Computed values

Compound  Case  Functional  Remark  (+2/+1) charge transition level above the VBM of amorphous Al₂O₃ [eV]  (+1/0) charge transition level above the VBM of amorphous Al₂O₃ [eV]
an O vacancy with added 2 H near the interface of amorphous Al2O3 on amorphous SiO2  2.1 Å into the amorphous Al2O3 from interface 1  TASK  one site in one model; a metastable level in HSE06; the same calculation in HSE06 missed its lab check  4.36  0.69